{"compound": "hexagonal YB3O6", "space_group": "No. 187", "method": "DFT-r2SCAN", "calculated VBM–CBM gap [eV]": 4.76}
{"compound": "rhombohedral TlSbTe2", "space_group": "No. 166", "method": "DFT-HSE06", "calculated VBM–CBM gap [eV]": 0.33}
{"compound": "Na4Mg5Se5Cl4", "space_group": "Pmn21", "method": "DFT-PBEsol", "calculated VBM–CBM gap [eV]": 2.27}
{"compound": "monoclinic TaTiScO6", "space_group": "No. 14", "method": "DFT-HSE06", "calculated VBM–CBM gap [eV]": 5.00}